SiH3SiH2 adsorbed on Ir(111) precovered with 7.8 Si per nm², 1.03 nm² cell by r2SCAN+rVV10//rev-vdW-DF2 (remark: the same calculation in rev-vdW-DF2 missed its lab check on clean surfaces) => energy of formation from SiH₄(g) and H₂(g) -1.02 eV
an interstitial N2 molecule in amorphous In-Ga-Zn oxide (In:Ga:Zn = 3:1:1), mean over sites beside voids, Fermi level at the conduction band minimum, against N2 gas by HSE06 hybrid DFT (remark: a learned potential made the glass; not checked against measurements; without dispersion) => charged-state formation energy (q = 0) 1.22 eV
adsorbed SiClN(CH₃)₂ on Ni–Si-terminated NiSi(010) (lattice constants ordered b < a < c) by r2SCAN+rVV10//rev-vdW-DF2 (remark: the same calculation in rev-vdW-DF2 missed its lab check) => formation energy referenced to gas-phase CH₄, NH₃, SiH₄, HCl and H₂ -1.37 eV
interstitial Cl in amorphous In-Ga oxide (In:Ga = 1:5), at a site where it rests at charge -1 as a chloride ion, with Cl bonded to Ga at 2.38 Å, In at 2.70 Å, Fermi level at the conduction band minimum, against ½Cl2 by HISS (remark: a learned potential made the glass; not checked against measurements; one site in one model) => charged-state formation energy (q = -1) -1.36 eV